DFT results

Crystal & Symmetry & System & Theory & Remark & Result \\
\hline
interstitial H near the interface of Si2N2O on Si(001) & - & 0.1 Å into the amorphous Si2N2O from interface 2, bonded to 1 N at charge +1, bonded to 1 Si at charge -1 & r2SCAN & one site in one model; shallow levels aren't counted; its depth differs with its charge & preferred charge state for a Fermi level at the Si valence-band edge 1 e; thermodynamically stable charge state for E_F at the Si CBM -1 e \\
gas-phase TS for protolytic formation of NbH2F3 from NbHF4 and H2 with release of HF & - & singlet path & ωB97X-D3(BJ) & - & magnitude of the imaginary wavenumber 764 cm-1; length of the additional Nb-H bond between the two reactants 2.03 Å; order of the additional niobium-hydrogen bond between the two reacting species from Mayer analysis 0.20; sum of Hirshfeld charges on the atoms of the first reactant -0.04 e \\
amorphous In-Zn-O with In:Zn = 1:5 & - & O atom (bonded to 1 In and 3 Zn; 3.53 Å from the defect) at an O vacancy (charge 0; the missing O was bonded to 1 In and 3 Zn; nearest metals Zn at 1.6 Å, Zn at 2.1 Å, Zn at 2.3 Å, In at 2.6 Å and Zn at 3.3 Å) & r2SCAN & such values missed their lab check; a learned potential made the glass & ¹⁷O NMR quadrupolar coupling parameter C_Q -2.03 MHz; EFG asymmetry parameter η 0.41 \\
LiF (100) & - & ligand transfer F* + Ga(CH3)3 → CH3* + GaF(CH3)2, which hands CH3 to a top Li atom (originally bonded to 5 F), 1.18 nm² cell & RPBE//r²SCAN+rVV10 & not checked against measurements; the ligand ends on another atom & ΔE_r from isolated reactants to desorbed products 2.26 eV \\
3C-SiC & - & Na_C, charge +2, 1 unpaired electron, Na relaxed off the site, no free-carrier scattering, 1e20 defects/cm³ & PBEsol (partly with r²SCAN force constants) + T-matrix and Boltzmann transport & the same calculation in r2SCAN missed its lab check on dopants that give free carriers; the defect's scattering is probably a little low; leaves out scattering by the defect's spin or reorientation; from a small supercell, whose images affect the defect strongly; rough, as an atom is too loosely held to be harmonic & κ_L (300 K, defect IFC perturbation only) 142 W/mK \\
AlI3(ads) → AlI2(ads) + I(ads) on acac-precovered (2.5 nm⁻²) Al/Sc-terminated Al3Sc(111) & - & 2.03 nm² cell, acac: acetylacetonate & optB88-vdW//rev-vdW-DF2 & the same calculation in rev-vdW-DF2 missed its lab check on clean surfaces' barriers; the layer rearranges into a higher form than its reference, and a lower one may exist; the clean surface's cell may differ in width & coverage-induced shift of the transition-state energy from its clean-surface value, both relative to the gas phase 0.73 eV \\
hydroxylated monoclinic HfO2(-111) surface with terminal and bridging OH densities of 2.3 and 2.3 nm⁻², respectively & - & reaction O-H* + O-Hf(NMe2)3* → (O)2Hf(NMe2)2* + HNMe2 (later ligand exchange; following O-H* + Hf(NMe2)4 → O-Hf(NMe2)3* + HNMe2; the grafted Hf is bonded to two O of the surface), 1.31 nm² cell & r²SCAN+rVV10 & this method missed its lab check on barriers; the path ends above the lowest product, and the step's own rise may be far lower & energetic span of the reaction path, desorption included (largest rise from any state to a later one) 1.82 eV \\
IrAl & Pm-3m & Zr diffusion via vacancies, on Al's site, paired with a vacancy of Al & RPBE on r²SCAN geometries & not checked against measurements & vacancy–solute binding energy, positive for attraction 0.12 eV \\
surface-hydroxylated α-Al2O3(1-102) with both non-bridging (4.1 nm⁻²) and bridging (4.1 nm⁻²) OH & - & band of the umbrella of CH3 bonded to Si (3 modes per cell) at the reacting site after the step O-H* + SiMe3(NMe2) → O-SiMe3* + HNMe2, 1.2 nm² cell & r²SCAN+rVV10 & such values missed their lab check in r2SCAN+rVV10; the product may have lower forms & harmonic vibrational frequency of the band's lowest mode 1250 cm-1; position of the band's highest-lying mode in the harmonic approximation 1262 cm-1; harmonic frequency ω seen with the IR field perpendicular to the surface plane 1262 cm-1; band position (harmonic, electric vector parallel to the surface) 1254 cm-1 \\
Ga3AlP4 & P-43m & Mn_i, an ordered alloy & r²SCAN with HSE06 band edges & a lower state may be missing & q_max (stable charge states) 2 e; lowest stable net charge 0.00 e \\
first Si-N cleavage intermediate (silicon nitride cluster model Si(NHSiH3)2(NH2)-NHSiH3, etching species H2PO4⁻, aqueous) & - & 3 further explicit waters, etchant at 1 mol/L, associative path; at this point: adduct & ωB97M-V/SMD//B3LYP-D4 & - & Si–N(leaving group) Wiberg bond index 0.72; IAO atomic charge at the Si centre 1.70 e; IAO charge q(N) of the leaving atom -1.17 e; WBI(Si–O, new bond) 0.51 \\
Hf-site In near the a-HfO2/a-InGa3Zn2O8 interface & - & 0.6 Å into the amorphous HfO2 from interface 2, at a site bonded to 6 O & r2SCAN & one site in one model; shallow levels aren't counted; includes a wider rearrangement of the stack & energetically favored charge state with the Fermi level at the top of the valence band of amorphous InGa3Zn2O8 1 e; charge state of lowest formation energy at the conduction band minimum of amorphous InGa3Zn2O8 -1 e \\
bare Si(111), with adatoms and rest atoms (2×2) & - & etch step CCl4(g) → CCl3 (on 1 Si) + Cl (on 1 Si) (CCl4 breaking its C-Cl bond), 1.54 nm² cell & r²SCAN+rVV10 & not checked against measurements & adsorption energy of the unreacted molecule (negative = exothermic) -0.60 eV; ΔE from the separated reactants to the product -3.70 eV \\
amorphous In-Ga-Zn-O (In:Ga:Zn = 2:3:1) & - & O atom (neighbours Ga at 1.86 Å (which has 5 O), Ga at 1.91 Å (5 O), Zn at 2.03 Å (4 O); 2.8 Å from the defect) at an O vacancy holding one H (charge +1; as H on metal; the missing O was bonded to 1 In, 1 Ga and 1 Zn; nearest metals In at 1.7 Å, Zn at 2.1 Å, Ga at 2.4 Å, In at 3.2 Å and In at 3.4 Å) & r²SCAN ΔSCF & not checked against measurements; a learned potential made the glass; includes a lasting rearrangement of the glass; without the cell's charged background, about 0.2 eV higher per unit of positive charge & O 1s core-level binding energy shift relative to the O average in the defect-free film -0.08 eV \\
VN & P-6m2 & Cl_i, most stable site, Cl takes a site of N and pushes that atom out, Cl next to 6 V and 9 N, host N displaced off the lattice sites, Cl taken from Cl2 gas & r2SCAN & not checked against measurements; the lowest interstitial has a host atom off its site, which may take a high barrier to reach; in the undisturbed crystal it would dissolve less, bind to vacancies much more strongly and perhaps move faster; the small cell strains the interstitial, raising its energy & solution energy E_sol excluding zero-point energy 8.59 eV; E_sol (with ZPE) 8.66 eV \\
initially clean W(110) with 4.7 F atoms added per nm² & - & recoil ejection of W from the surface, kick along the outward normal to the W atom, which has 10 W-W and 1 W-F bonds to the surface and lies 1.59 Å below the highest atom, 0.85 nm² cell at 0 K, one trajectory after a recoil of 11.67 eV & r²SCAN molecular dynamics & - & kinetic energy of the tungsten atom's motion normal to the surface at 15.73 fs into the trajectory 10.28 eV; kinetic energy of the tungsten atom's motion normal to the surface at 33.07 fs into the trajectory 7.93 eV; kinetic energy of the tungsten atom's motion normal to the surface at 49.13 fs into the trajectory 6.50 eV; kinetic energy of the tungsten atom's motion normal to the surface at 72.01 fs into the trajectory 4.77 eV; kinetic energy of the tungsten atom's motion normal to the surface at 94.9 fs into the trajectory 3.40 eV; kinetic energy of the tungsten atom's motion normal to the surface at 124.32 fs into the trajectory 2.31 eV \\